Calculated properties

formula, space group, theory, formation energy [eV/atom]
Ac5 O12 Pd2, "C2/m, no. 12", r2SCAN meta-GGA, -2.6